First-principles data

CaCd₂Sn₂Sr (space group P3m1) by PET-OMAD-S (machine-learned potential) => formation energy -0.57 eV/atom
K2AlGaTe4 (space group I-42m) by BEEF-vdW => formation energy -0.77 eV/atom
Cu₂InRh (space group I-4m2) by PBEsol => formation energy -0.12 eV/atom
S₈TaV₂W (space group P3m1) by rVV10 => formation energy -1.00 eV/atom
Hf₂N₃Sc (space group P-3m1) by HSE06 => formation energy -1.92 eV/atom
CaK₄Se₂SnTe₂ (space group Pm) by PBEsol => formation energy -0.99 eV/atom
AgCl₆IrTl₂ (space group P-3m1) by SCAN (remark: doubtful: it includes the strain energy of another functional's geometry) => formation energy -0.85 eV/atom
AsCuGa₂S₂ (space group I-4m2) by HSE06 => formation energy -0.61 eV/atom
AgCuSe₂SiTe₂Zn (space group P1) by rev-vdW-DF2 (remark: doubtful: it includes the strain energy of another functional's geometry) => formation energy -0.22 eV/atom
Br₂ClHRb₄ (space group P2/m) by r2SCAN+rVV10 => formation energy -1.70 eV/atom
HgMgS₃Zn (space group Cm) by GAM => formation energy -0.54 eV/atom
SSe₂Sn₅Te₂ (space group R3m) by AM05 (remark: doubtful: it includes the strain energy of another functional's geometry) => formation energy -0.34 eV/atom
AlGa₃In₂P₄Sb₂ (space group Cm) by OFR2 (remark: doubtful: it includes the strain energy of another functional's geometry) => formation energy -0.24 eV/atom
CsIO₆Pt (space group P312) by LDA => formation energy -1.13 eV/atom
CdMg₂Se₅Zn₂ (space group R3m) by r2SCAN => formation energy -1.06 eV/atom
CGe₇Sn₄ (space group P3m1) by HSE06 => formation energy 0.41 eV/atom